pristine copper (111) substrate, surface Cu atom (bonded to 9 Cu, and to 2 C of the adsorbate; 0.1 Å above the adsorbate-free surface's top heavy atom; one of 2 alike) beside reacted LaCp3 (split into C10H10La (on Cu) and C5H5 (on Cu)), coverage 1.14 per nm² by r2SCAN+rVV10 (remark: other products may be lower) → length of the shortest copper–copper bond 2.50 Å, maximum Cu–Cu bond length 2.62 Å, shortest Cu–C bond length to the adsorbate 2.30 Å, longest surface–adsorbate Cu–C bond 2.38 Å